First-principles data

We ran transition-state theory on r²SCAN on r²SCAN+rVV10 geometries on one Ar atom in glassy SiO_x at x = 1.5 (Si₄₄O₆₆ structural model) (remark: not checked against measurements; the glass is a bond-switching model; uncertain by an order of magnitude or more; a real film may be far more permeable; in some cells the top is approximate, as no saddle converged) and found that its decadic logarithm of the gas permeability coefficient in mol/(m s Pa), low-concentration limit, 25 °C, median of 5 model cells is -40.2, its decadic logarithm of the gas permeability coefficient in mol/(m s Pa), low-concentration limit, 200 °C, median of 5 model cells is -30.6, its decadic logarithm of the gas permeability coefficient in mol/(m s Pa), low-concentration limit, 400 °C, median of 5 model cells is -25.7 and its decadic logarithm of the gas permeability coefficient in mol/(m s Pa), low-concentration limit, 900 °C, median of 5 model cells is -20.8.
We ran transition-state theory on rev-vdW-DF2 on r²SCAN+rVV10 geometries on one H2 molecule in glassy GeO₂ (remark: not checked against measurements; a learned potential made the glass; uncertain by an order of magnitude or more; a real film may be far more permeable; in some cells one of the path's saddles is unconfirmed, so the barrier may be too low, or the top is approximate, as no saddle converged) and found that its decadic logarithm of the gas permeability coefficient in mol/(m s Pa), low-concentration limit, 25 °C, median of 5 model cells is -19.2, its decadic logarithm of the gas permeability coefficient in mol/(m s Pa), low-concentration limit, 200 °C, median of 5 model cells is -16.9 and its decadic logarithm of the gas permeability coefficient in mol/(m s Pa), low-concentration limit, 400 °C, median of 5 model cells is -15.8.
We ran transition-state theory on r²SCAN+rVV10 on one Kr atom in glassy Ta₂O₅ (at one cell's bottleneck, in a ring of 8 Ta and 8 O atoms, centred 1.63 Å from the nearest atom of the undisturbed glass, closest contact Kr to O 2.58 Å) (remark: not checked against measurements; a learned potential made the glass; bonds of the glass change; uncertain by an order of magnitude or more; a real film may be far more permeable) and found that its decimal logarithm of the permeability P (mol m⁻¹ s⁻¹ Pa⁻¹) of that simulation cell in the dilute-gas limit at 25 °C is -77.4, its decimal logarithm of the permeability P (mol m⁻¹ s⁻¹ Pa⁻¹) of that simulation cell in the dilute-gas limit at 200 °C is -54.2 and its decimal logarithm of the permeability P (mol m⁻¹ s⁻¹ Pa⁻¹) of that simulation cell in the dilute-gas limit at 400 °C is -42.4.
We ran transition-state theory on r²SCAN+rVV10 on one N2 molecule in amorphous Y2O3 (at one cell's bottleneck, in a ring of 4 Y and 4 O atoms, centred 1.91 Å from the nearest atom of the undisturbed glass, closest contact N to O 2.32 Å) (remark: not checked against measurements; a learned potential made the glass; uncertain by an order of magnitude or more; a real film may be far more permeable) and found that its decimal logarithm of the permeability P (mol m⁻¹ s⁻¹ Pa⁻¹) of that simulation cell in the dilute-gas limit at 25 °C is -58.4, its decimal logarithm of the permeability P (mol m⁻¹ s⁻¹ Pa⁻¹) of that simulation cell in the dilute-gas limit at 200 °C is -42.6 and its decimal logarithm of the permeability P (mol m⁻¹ s⁻¹ Pa⁻¹) of that simulation cell in the dilute-gas limit at 400 °C is -34.5.
We ran transition-state theory on rev-vdW-DF2 on r²SCAN+rVV10 geometries on one HCl molecule in ordinary-density a-SiO₂ constructed with a bond-switching algorithm (remark: not checked against measurements; the glass is a bond-switching model; uncertain by an order of magnitude or more; a real film may be far more permeable; in some cells the gas only turns or shifts at the saddle, or the top is approximate, as no saddle converged) and found that its decadic logarithm of the gas permeability coefficient in mol/(m s Pa), low-concentration limit, 200 °C, median of 5 model cells is -27.8, its decadic logarithm of the gas permeability coefficient in mol/(m s Pa), low-concentration limit, 400 °C, median of 5 model cells is -24.1 and its decadic logarithm of the gas permeability coefficient in mol/(m s Pa), low-concentration limit, 900 °C, median of 5 model cells is -20.3.
When one H2O molecule in amorphous MgSiO3 is calculated with transition-state theory on r²SCAN+rVV10 (remark: not checked against measurements; a learned potential made the glass; for the intact gas, which may also react with the glass; uncertain by an order of magnitude or more; a real film may be far more permeable; in some cells a lower path may be missing, or one of the path's saddles is unconfirmed, so the barrier may be too low, or the gas reacts beyond the saddle, or the top is approximate, as no saddle converged), the decadic logarithm of the gas permeability coefficient in mol/(m s Pa), low-concentration limit, 200 °C, median of 5 model cells is -29.6, the decadic logarithm of the gas permeability coefficient in mol/(m s Pa), low-concentration limit, 400 °C, median of 5 model cells is -25.5 and the decadic logarithm of the gas permeability coefficient in mol/(m s Pa), low-concentration limit, 900 °C, median of 5 model cells is -21.2.